DFT results

MACE-MPA-0 (machine-learned potential) gives a neutral Sn vacancy (next to 6 Ni) in Ni3InSn5 in P6/mmm (27-atom cell, from the pure elements) a formation energy of 2.56 eV. DFT-r2SCAN gives a neutral Ti-on-Hf antisite defect (site 3 of 3) in Hf3TiVN5 (hafnium titanium vanadium nitride) in R3m (40-atom host supercell, chemical potentials taken from the elemental phases) (remark: doubtful: the cells may differ in a second way, such as a distortion that only some of them made, so their differences needn't come from the stated change) a formation energy of -0.33 eV. r²SCAN+SOC predicts that a neutral Mo-on-Ru antisite defect (next to 6 Ru, 4 Ta and 4 W) in Ta2W2MoRu5 intermetallic in P2/m (30-atom host supercell, chemical potentials taken from the elemental phases) (remark: doubtful: it includes the strain energy of another functional's geometry) has a formation energy of 0.05 eV. DFT-PBEsol predicts that a neutral vacant Ga site (next to 10 Ga, 1 Sr and 3 Zn) in SrZn3Ga9 intermetallic in P-1 (26-atom host supercell, chemical potentials taken from the elemental phases) has a formation energy of 0.44 eV. DFT-r2SCAN gives a neutral vacant Se site (site 3 of 4) in W3VS4Se4 in P3m1 (36-atom host supercell, chemical potentials taken from the elemental phases) (remark: doubtful: it includes the strain energy of another functional's geometry) a formation energy of 2.65 eV. DFT-PBEsol predicts that a neutral N vacancy (site 1 of 2) in Hf8Al2C3N3 in P-3m1 (48-atom cell, from the pure elements) has a formation energy of 3.52 eV. DFT-HSE06 gives a neutral Sn-on-Cu antisite defect (site 3 of 3) in NiAu4Cu3Sn4 intermetallic in Pmmm (24-atom host supercell, chemical potentials taken from the elemental phases) (remark: doubtful: it includes the strain energy of another functional's geometry) a formation energy of 1.23 eV. LAK predicts that neutral interstitial Ga in In2GaAlP4 (indium gallium aluminum phosphide) in Amm2 (32-atom host supercell, chemical potentials taken from the elemental phases) (remark: doubtful: it includes the strain energy of another functional's geometry) has a formation energy of 4.53 eV. MACE-MPA-0 (machine-learned potential) predicts that a neutral vacant N site (site 4 of 6) in ordered In0.375Ga0.625N in Cm (32-atom host supercell, chemical potentials taken from the elemental phases) has a formation energy of 1.95 eV. MACE-MPA-0+D3(BJ) (machine-learned potential) gives a neutral vacant Zn site (site 6 of 8) in Zn8SSe4Te3 in Pm (32-atom host supercell, chemical potentials taken from the elemental phases) a formation energy of 2.51 eV. r²SCAN+D3(BJ)-ATM predicts that a neutral vacant In site in Sr2LaInTe4 (strontium lanthanum indium telluride) in P2/m (32-atom host supercell, chemical potentials taken from the elemental phases) (remark: doubtful: it includes the strain energy of another functional's geometry) has a formation energy of 0.64 eV. SevenNet-0 (machine-learned potential) predicts that a neutral Si-on-Sn antisite defect (site 1 of 3) in ordered Sn0.375Si0.625 in Pmm2 (supercell of 32 atoms, under silicon-rich conditions) has a formation energy of -0.01 eV. DFT-PBEsol predicts that a neutral Cu vacancy in Zr3PtCu2Al3 in P31m (27-atom cell, from the pure elements) has a formation energy of 2.13 eV. DFT-r2SCAN gives a neutral S-on-Se antisite defect (next to 2 Cu and 2 In) in Cu2InSe2S in Cc (36-atom host supercell, chemical potentials taken from the elemental phases) a formation energy of -0.17 eV. GAM predicts that a neutral Co-on-Mo antisite defect in Mo2CoNi intermetallic in P4/mmm (32-atom host supercell, chemical potentials taken from the elemental phases) (remark: doubtful: it includes the strain energy of another functional's geometry) has a formation energy of 0.23 eV. HSE06+D3(BJ) predicts that a neutral H interstitial in 2H-VSe2 in P63/mmc (24-atom cell, V-rich) (remark: doubtful: it includes the strain energy of another functional's geometry) has a formation energy of 0.08 eV.